First-principles data

Formula & Symmetry & System & Method & Maximum atomic displacement in the host lattice [angstrom] \\
\hline
Zr2GeSiO8 & I-4 & neutral O vacancy (next to 1 Ge), 24-atom cell & PBE & 0.343 \\
V2Hf2GeSi & No. 99 & neutral H at an interstitial site (H_i), 24-atom host supercell & PBE & 0.040 \\